Calculated properties

r²SCAN+rVV10 run on Sr6As2PN in P21/c finished: splitting of the top two valence bands = 0.00 eV
r²SCAN+rVV10 run on KNa2ScBr6 in R3, rhombohedral finished: occupation n_3p per K atom = 6.0, barycentre of the filled part of the K 3p band referenced to the valence band edge Ev = -11.65 eV, occupation n_3d per Sc atom = 1.5, occupation n_4p per Br atom = 5.6, barycentre of the filled part of the Br 4p band referenced to the valence band edge Ev = -1.04 eV